DFT results

Within r2SCAN+rVV10 shifted to the HSE06 gap, C10H16ClNO4 (P21/m) is found to have a n∞ of 1.67, an electronic part of the relative permittivity (εel) of 2.78, a n(589 nm) of 1.69, a zero-frequency electronic birefringence Δn(0) of 0.174, a Δn(589 nm) of 0.196 and a νd of 36.